TaW5 [Cmmm]
functional: EAM (force field)
remark: without LO-TO splitting
ω_max(Γ): 226 1/cm

Ag2CdGeS4 [I-42m, No. 121]
functional: DFT-PBEsol
volume per atom: 22.3 A^3/atom

AlBa2NbO6 [Fm-3m, No. 225], +2% strain applied along the [111] axis
functional: DFT-PBEsol
strain energy: 4.659 meV per atom
uniaxial normal stress (compression negative): 5.915 GPa

Al2In2NSb3 [P3m1, No. 156]
functional: PET-OMAD-S (machine-learned potential)
remark: without LO-TO splitting
ω_max(Γ): 500 1/cm

IrScYZn [F-43m, No. 216]
functional: PBEsol+SOC
ΔHf: -0.62 eV per atom

Zr2Fe2Al [Immm]
functional: SevenNet-l3i5 (machine-learned potential)
remark: without LO-TO splitting
ω_max(Γ): 299 1/cm

In2Pt3Sr [P6/mmm, No. 191]
functional: hybrid DFT (HSE06)
density of states within about 0.2 eV of the Fermi energy: 0.275 states/eV per atom
VRH shear modulus G: 57.62 GPa
E_VRH: 148.2 GPa
C11: 175.2 GPa
C12: 58.79 GPa
C13: 83.26 GPa

AgCs3Cu3K [Pmm2, No. 25]
functional: DFT (r2SCAN)
mass density: 4.031 g/cm³
average nearest-neighbour interatomic distance: 2.948 Å
a: 4.771 Å
lattice parameter b: 5.457 Å
average distance from Cs to its 2 nearest neighbors: 3.495 Å
average distance from K to its 2 nearest neighbors: 3.212 Å